Simulation summary

DFT-r2SCAN gives Au at the Σ3 (112)[1-10] symmetric tilt grain boundary in fcc Cu (one solute atom per 0.63 nm²) (remark: only its sign was checked against measurements) a change in Griffith work of interfacial separation per solute atom (Rice-Wang, negative if embrittling), solute kept at the site where cleavage finds it of -0.31 eV and a change in work of separation per unit area (solute left in its as-cleaved position) of -0.08 J/m².